| formula | symmetry | system | functional | volume per atom [Å³/atom] |
|---|---|---|---|---|
| Mg2SnSiO6 | R3 | +3% biaxial strain in the (0001) plane | r2SCAN | 10.4 |